Within HSE06 on r2SCAN geometries, an O atom (bonded to 3 In and 1 Zn; 2.50 Å from the defect) at an O vacancy (charge +2; the missing O was bonded to 3 In; nearest metals In at 2.3 Å, In at 2.4 Å, In at 3.0 Å, Ga at 3.5 Å and In at 3.6 Å) in underdense amorphous InGaZnO4 of density 5.53 g/cm³ (remark: such values missed their lab check; a learned potential made the glass; includes a lasting rearrangement of the glass; the sign means little, as η is near 1) is found to have a quadrupole coupling C_Q of ¹⁷O of -1.89 MHz.